DFT results

## LaY2LuO6 [P3m1]
PBEsol results
remark: doubtful
electron band mass: 1.56 mₑ

## In2Al3Sb5 [I-4m2]
r²SCAN results
electron band mass: 0.07 mₑ

## HfZrSnS6 [Cm]
HSE06+D3(BJ) results
electron band mass: 0.53 mₑ

## HfAuGa [F-43m]
r²SCAN results
electron band mass: 0.42 mₑ

## Sr3OS2 [P-3m1]
mBEEF results
electron band mass: 0.48 mₑ

## BaCaOTe [P6_3mc]
HSE06 results
electron band mass: 0.35 mₑ

## MgBeC4 [Cmmm]
MN12-L results
electron band mass: 0.47 mₑ

## ZnCd2HgS3Se [Pm]
vdW-DF3-opt2 results
remark: doubtful: the gap is so narrow that the bands may be inverted
electron band mass: 0.05 mₑ

## Sr2PdPtO6 [P312]
rMS-RPBEl results
electron band mass: 1.79 mₑ

## SP2O6F2 [P-3]
r2SCAN+D3(BJ) results
remark: doubtful
electron band mass: 3.55 mₑ

## MgGeAsP [I212121]
MN12-L results
electron band mass: 0.41 mₑ

## ZnIn2Te2Se2 [C2]
r²SCAN results
electron band mass: 0.14 mₑ

## W2MoS5Se [Cm]
HSE06+D3(BJ) results
remark: doubtful
electron band mass: 0.50 mₑ

## ordered Zr0.5Ti0.5S2Br2 [C2]
rVV10 results
remark: doubtful
electron band mass: 2.23 mₑ

## Al3P2N [I-4m2]
WC results
electron band mass: 0.23 mₑ

## SnTiS2Se2 [C2]
PBEsol results
remark: doubtful
electron band mass: 1.34 mₑ

## HfAuIn [F-43m]
LAK results
electron band mass: 0.45 mₑ

## ordered Mg0.25Zn0.25Cd0.5Se [Cm]
r²SCAN results
electron band mass: 0.14 mₑ

## Ca2SnTe3 [P-3m1]
PBEsol results
electron band mass: 0.41 mₑ

## GaAlBP3 [P3m1]
rSCAN results
electron band mass: 0.37 mₑ

## CdSnGeO2Br2 [Cm]
LDA results
electron band mass: 0.41 mₑ

## CaGeTe2 [Pm]
PBEsol results
remark: doubtful
electron band mass: 0.22 mₑ

## CdHg5S4Se2 [P1]
BEEF-vdW results
electron band mass: 0.48 mₑ

## SrGa2S4 [I422]
HSE06 results
electron band mass: 0.42 mₑ